Calculated properties

According to DFT (r2SCAN), PtCaSrBa₂ [#123] has an imaginary part of the interband dielectric function at 3 eV of 4.9 and an imaginary part of the interband dielectric function at 5 eV of 2.8.

According to DFT (r2SCAN), PtPdFe₂ [#65] has a m(Fe) of 3.28 Bohr magnetons, a m(Pd) of 0.38 Bohr magnetons and a m(Pt) of 0.42 Bohr magnetons.